compound  space group  system  functional  remark  result
amorphous In-Ga-Zn oxide (In:Ga:Zn = 3:1:1)  -  Ga atom (with a share of the trapped electrons; neighbours O at 1.86, 1.93 and 1.93 Å; nearest metal Ga at 2.45 Å; 2.62 Å from the defect) at interstitial H (charge -1; as a hydroxyl; nearest metals Zn at 2.5 Å, In at 2.6 Å, In at 2.6 Å, Ga at 2.6 Å and In at 2.9 Å)  HSE06 on r2SCAN geometries  such values missed their lab check; a learned potential made the glass; metals trap two of the electrons, and in HSE06 such forms are almost never as stable as charge +1; includes a lasting rearrangement of the glass  ⁷¹Ga quadrupolar coupling constant C_Q -35.6 MHz; quadrupolar asymmetry 0.33
bare a-HfO2  -  ligand transfer O* + SOCl2 → O-SOCl* + Cl*, which hands Cl to a top Hf atom (originally bonded to 5 O), cell area 1.19 nm²  ωB97M-V//r2SCAN+rVV10  not checked against measurements; one patch of a glass that a learned potential made; other bonds change too  reaction energy from the separated reactants to the product -3.86 eV
bare W(110)  -  ordered monolayer of the phosphonic acid C7H9O3P (R-PO(OH)2 → RPO3H* + ½ H2, R = benzyl)  optB88-vdW on rev-vdW-DF2 geometries  this kind of calculation missed its lab check  grafting density giving the lowest per-molecule energy (of 3.54, 4.04 and 4.72) 4.04 molecules/nm²
non-crystalline In-Ga oxide of metal composition In:Ga = 1:5  -  O atom (neighbours Ga at 1.85 Å (which has 5 O), In at 2.04 Å (6 O), In at 2.24 Å (6 O)), defect-free, melt-quenched sample 2, broadened by 1 eV, energy scale aligned to the experimental peak of ZnO  r2SCAN with a full core hole  such values missed their lab check; a learned potential made the glass  O K-edge onset energy (σ = 0.25 Mb) 531.78 eV; normalized first moment of the O K-edge XAS spectrum over 528–548 eV 538.45 eV; X-ray absorption peak energy Ep (O K edge, 1st of 4 peaks) 534.1 eV; photon energy of O K-edge absorption peak 2 of 4 538.1 eV; energy of the 3rd of 4 peaks in the O K-edge XAS spectrum 539.5 eV; location of the 4th of 4 maxima in the O K-edge absorption cross-section 545.0 eV
CH3C(O)CHC(CH2)O adsorbed on Si-terminated PtSi(011) (b < a < c) precovered with 15.8 Si nm⁻²  -  A = 1.58 nm²  r2SCAN+rVV10//rev-vdW-DF2  the same calculation in rev-vdW-DF2 missed its lab check on clean surfaces; the surface itself rearranges; the layer rearranges into a higher form than its reference, and a lower one may exist; the search may have missed a lower arrangement of the layer  formation energy taking CH4(g), H2O(g) and H2(g) as reference states 4.46 eV; shift in adsorption energy vs. the clean surface (positive if weaker) 0.77 eV
monoclinic ZrO2  P21/c  Y on Zr's site next to interstitial H, charge -1, spin 1/2, about C1 symmetry, nucleus: Zr with 7 O at 2.03 to 2.29 Å, 3.32 Å from the atom with the most spin  HSE06  not checked against measurements; this charge is never the stable one  ⁹¹Zr nuclear quadrupole coupling constant (NQCC) -22.1 MHz; η_EFG 0.56
amorphous HfO2 on amorphous SiO2  -  Hf atom (bonded to 8 O at 2.04 to 2.34 Å; 3.2 Å from the defect's centre; 2.0 Å into the amorphous HfO2 from the interface) at interstitial O (charge 0; 3.4 Å into the amorphous HfO2 from the interface) in a stack  r2SCAN ΔSCF on HSE06 geometries  atoms' shifts narrowly missed their lab check; one small model of the interface; the frozen core made Hf's shifts 21% too large in test molecules  Hf 4f BE shift (reference: mean peak position inside the amorphous HfO2, defect absent) 0.22 eV
Al(CH3CH(CH2)CH3)3 adsorbed on Al/Ni-terminated NiAl(110) precovered with 1.2 iPr-amd per nm²  -  1.64 nm² cell, iPr-amd: N,N'-diisopropylacetamidinate  rev-vdW-DF2  this method missed its lab check on clean surfaces; it may split as it lands; an adsorbed state may be short-lived; it binds differently on the clean surface  shift in adsorption energy vs. the clean surface (positive if weaker) 0.70 eV